Compound & Symmetry & Case & Method & Remark & Result \\
\hline
sapphire (Al₂O₃) & - & carbon substituting for oxygen, charge +3, C1 symmetry, local vibrational mode: the highest of 2 & HSE06 at r2SCAN's lattice & its lab check passed, but had no case like this & harmonic frequency 1092 cm^-1 \\
diamond cubic Si & - & fluorine interstitial complexed with a single vacancy, charge -1, Cs symmetry, local vibrational mode: the only one, mainly a stretch of Si-F & HSE06 at r2SCAN's lattice & the ground state's spin is unsure & ω_harm (64-site cell, 1 k-point) 794 cm^-1 \\
bixbyite In₂O₃ & - & nitrogen substituting for oxygen, charge -1, C1 symmetry, local vibrational mode: the only one, mainly a stretch of In-N & RPBE at r2SCAN's lattice & its lab check passed, but had no case like this & harmonic frequency 699 cm^-1 \\
α-cristobalite SiO2(101) with 4.9 single silanols per nm² & - & band of the skeletal bend at C bonded to Mo and O (mixed with the skeletal bend at Mo bonded to five C and O; the 3rd highest in wavenumber of 4 such; one mode per cell) at the reacting site after the step Mo(CO)6 → Mo(CO)5* + CO, 1.6 nm² cell & DFT-PBEsol & such values missed their lab check in r2SCAN+rVV10; the product may have lower forms & harmonic vibrational frequency 465 cm^-1 \\
hydroxylated (0001) surface of wurtzite ZnO with 5.6 bridging OH groups per nm² & - & gain peak (mostly the O-H stretch of OH bonded to three Zn) in the infrared difference spectrum (after less before, reacting groups only, field normal to the surface, 20 cm-1 line width) of the step O-H* + SiMe3(NMe2) → O-SiMe3* + HNMe2, 1.1 nm² cell & r2SCAN+rVV10 & such values missed their lab check in r2SCAN+rVV10; the slab has an unscreened polarization field; the product may have lower forms & harmonic vibrational frequency 3810 cm^-1 \\
gaseous Ti(O)H & - & name: hydridooxotitanium & ωB97X-D3(BJ) & - & mode 1 harmonic frequency (3 modes sorted low to high) 399 cm^-1; mode 2 harmonic frequency (3 modes sorted low to high) 1078 cm^-1; mode 3 harmonic frequency (3 modes sorted low to high) 1563 cm^-1 \\
2H-AlN & - & hydrogen interstitial complexed with scandium substituting for aluminum, charge -1, Cs symmetry, local vibrational mode: the 2nd highest of 3 & DFT (r2SCAN) & - & harmonic frequency 1548 cm^-1; harmonic frequency with the defect's H replaced by D 1116 cm^-1 \\
4H-CSi & - & carbon vacancy complexed with a silicon-on-carbon antisite, 4H polytype, charge +2, C1 symmetry, local vibrational mode: the 2nd highest of 2, in a phonon gap & RPBE at r2SCAN's lattice & its lab check passed, but had no case like this & harmonic frequency 634 cm^-1 \\
β-phase Si₃N₄ (0001) surface with areal densities of 6.0 NH₂/nm² and 6.0 NH/nm² & - & band of the Si-N stretch of NH2 bonded to Si (mixed with the motion of the slab's own bonds; 3 modes per cell) at the reacting site before the step N-H* + Hf(NMe2)4 → N-Hf(NMe2)3* + HNMe2, 1.5 nm² cell & r2SCAN+rVV10 & such values missed their lab check in r2SCAN+rVV10 & mean harmonic wavenumber weighted by IR intensity 832 cm^-1; harmonic band position after H → D exchange 789 cm^-1 \\
gaseous IrS3⁺ & - & singlet, rearranged, cation of: iridium trisulfide & ωB97X-D3(BJ) & lacks the spin-orbit correction & mode 1 harmonic frequency (6 modes sorted low to high) 75 cm^-1; mode 2 harmonic frequency (6 modes sorted low to high) 101 cm^-1; mode 3 harmonic frequency (6 modes sorted low to high) 306 cm^-1; mode 4 harmonic frequency (6 modes sorted low to high) 374 cm^-1; mode 5 harmonic frequency (6 modes sorted low to high) 520 cm^-1; mode 6 harmonic frequency (6 modes sorted low to high) 673 cm^-1 \\
2H-MoS2 & P63/mmc & C on S's site next to a vacancy of S, 2H polytype, at the measured lattice, charge -2, C3v symmetry, local vibrational mode: the 2nd highest of 2 & DFT-PBEsol & - & harmonic frequency 513 cm^-1 \\
gaseous ReF2⁻ & - & quintet, anion of: rhenium difluoride & ωB97X-D3(BJ) & - & mode 1 harmonic frequency (4 modes sorted low to high) 140 cm^-1; mode 2 harmonic frequency (4 modes sorted low to high) 141 cm^-1; mode 3 harmonic frequency (4 modes sorted low to high) 529 cm^-1; mode 4 harmonic frequency (4 modes sorted low to high) 557 cm^-1 \\
monoclinic HfO₂ & P2₁/c & tin substituting for hafnium complexed with nitrogen substituting for oxygen, charge +4, at a 3-fold site of O, C1 symmetry, local vibrational mode: the 2nd highest of 2, an asymmetric O-N-O stretch & DFT (r2SCAN) & its lab check passed, but had no case like this & harmonic frequency 909 cm^-1; harmonic wavenumber after ¹⁴N → ¹⁵N isotopic substitution at the defect N atom 891 cm^-1; harmonic vibrational frequency with ¹⁸O substituted for ¹⁶O at an O site 1.38 Å from the defect N atom 895 cm^-1 \\
gaseous Ir(NO)⁺ & - & doublet, cation of: nitrosyliridium & ωB97X-D3(BJ) & - & mode 1 harmonic frequency (4 modes sorted low to high) 315 cm^-1; mode 2 harmonic frequency (4 modes sorted low to high) 317 cm^-1; mode 3 harmonic frequency (4 modes sorted low to high) 632 cm^-1; mode 4 harmonic frequency (4 modes sorted low to high) 2161 cm^-1 \\
gaseous ReO2 & - & name: rhenium dioxide & ωB97X-D3(BJ) & - & mode 1 harmonic frequency (3 modes sorted low to high) 268 cm^-1; mode 2 harmonic frequency (3 modes sorted low to high) 997 cm^-1; mode 3 harmonic frequency (3 modes sorted low to high) 1065 cm^-1 \\
hexagonal BN & - & hydrogen interstitial complexed with carbon substituting for boron, at the measured lattice, charge 0, C3v symmetry, local vibrational mode: the only one, mainly a stretch of C-H & hybrid DFT (HSE06) & - & harmonic frequency 3146 cm^-1 \\
H-saturated Ge(100)-2×1 (two H per dimer, one on each Ge) & - & band of the rock of CH2 bonded to C and N (mixed with the rock of CH3 bonded to C; rock of CH3 bonded to N; the higher in wavenumber of 2 such; 2 modes per cell) at the reacting site after the step Ge-H* + Hf(NEtMe)4 → Ge-Hf(NEtMe)3* + HNEtMe, 1.3 nm² cell & DFT-PBEsol & the product may have lower forms & mean harmonic wavenumber weighted by IR intensity 1104 cm^-1 \\
gaseous CrOCl2⁻ & - & quartet, anion of: dichlorooxochromium & ωB97X-D3(BJ) & - & mode 1 harmonic frequency (6 modes sorted low to high) 102 cm^-1; mode 2 harmonic frequency (6 modes sorted low to high) 103 cm^-1; mode 3 harmonic frequency (6 modes sorted low to high) 194 cm^-1; mode 4 harmonic frequency (6 modes sorted low to high) 316 cm^-1; mode 5 harmonic frequency (6 modes sorted low to high) 408 cm^-1; mode 6 harmonic frequency (6 modes sorted low to high) 1000 cm^-1 \\
gaseous ReS3 & - & name: rhenium trisulfide & ωB97X-D3(BJ) & - & mode 1 harmonic frequency (6 modes sorted low to high) 83 cm^-1; mode 2 harmonic frequency (6 modes sorted low to high) 174 cm^-1; mode 3 harmonic frequency (6 modes sorted low to high) 174 cm^-1; mode 4 harmonic frequency (6 modes sorted low to high) 583 cm^-1; mode 5 harmonic frequency (6 modes sorted low to high) 588 cm^-1; mode 6 harmonic frequency (6 modes sorted low to high) 588 cm^-1 \\
C & Fd-3m & Si on C's site next to interstitial H, charge -1, C3v symmetry, local vibrational mode: the 2nd highest of 2, 2-fold degenerate & DFT (r2SCAN) & - & harmonic frequency 1896 cm^-1; harmonic vibrational frequency ω calculated with the smaller number of displacements used for comparing DFT functionals 1901 cm^-1 \\
gaseous Ge(O)H⁻ & - & singlet, anion of: hydridooxogermanium & ωB97X-D3(BJ) & - & mode 1 harmonic frequency (3 modes sorted low to high) 735 cm^-1; mode 2 harmonic frequency (3 modes sorted low to high) 877 cm^-1; mode 3 harmonic frequency (3 modes sorted low to high) 1449 cm^-1 \\
clean Si0.75Ge0.25(001)-2×1 & - & gain peak (mostly the Ge-H stretch of GeH3 bonded to Si) in the infrared difference spectrum (after less before, reacting groups only, field normal to the surface, 20 cm-1 line width) of the step GeH4(g) → GeH3* + H* (at the two atoms of one dimer (bare Si and bare Si)), 2.4 nm² cell & r2SCAN+rVV10 & the product may have lower forms & harmonic vibrational frequency 2134 cm^-1 \\
GaInO₄Zn & P2/m & oxygen interstitial complexed with aluminum substituting for gallium, Ga and Zn ordered in rows, charge +2, C1 symmetry, local vibrational mode: the 4th highest of 5, mostly of atoms other than the defect's O and Al & DFT (r2SCAN) & its lab check passed, but had no case like this; may lie within the host's longitudinal optical band & harmonic frequency 734 cm^-1 \\